Computed values

Calculations on a Zn atom (bonded to 5 O; to 4 O without the defect; 3.92 Å from the defect) at interstitial H (charge -1; as a hydroxyl; nearest metals Zn at 2.4 Å, Zn at 2.4 Å, Zn at 2.5 Å, In at 2.7 Å and Ga at 2.8 Å) in amorphous InGaZnO4 with HSE06 on r²SCAN geometries (remark: such values missed their lab check; a learned potential made the glass; metals trap two of the electrons, and in HSE06 such forms are almost never as stable as charge +1; includes a lasting rearrangement of the glass) yield a ⁶⁷Zn quadrupolar coupling constant C_Q of 27.0 MHz.